According to GGA-PBE, CsCl-type TiCu (relaxed from the CsCl structure type) (remark: doubtful) has a density of states N(E) averaged over approximately EF ± 0.2 eV of 0.802 states/eV per atom and a spin polarization near EF of -4.05 %.
According to LDA, Al2PAs (P3m1) (+1% uniaxial strain along [11-20]) has a cell volume per atom of 21 Å³ per atom.
According to GGA-PBEsol, NiCu (Cmmm) has an average electron speed at the Fermi level of 3.339 10⁵ m/s and a structural energy difference relative to the P4/mmm form of 17.84 meV/atom.
At the HSE06@PBE level, C₃Sn₃N₈ (P6̄) (P = 10 GPa) shows a calculated bandgap of 1.4 eV.
According to GGA-PBE, MoNiGeSi (P2₁/m) has a density of 7.288 g/cm^3, a mean nearest-neighbour (NN) spacing of 2.357 Å, a cell parameter a of 5.719 Å, a unit cell dimension b of 3.360 Å, a length of lattice vector c of 6.056 Å and a conventional unit-cell parameter β of 90.23 °.
According to HSE, Na₂Ti₃Cl₈ (R3̄m) has a highest spin moment of any atom of 1.708 μ_B.
According to GGA-PBE, Nb₂TiRe (P2/m) (-1.2% biaxial strain parallel to (001)) has a cell volume per atom of 17 Å³ per atom.
According to GGA-PBEsol, Cd₃Ga₂O₆ (R3m) has a cell volume per atom of 13 Å³ per atom.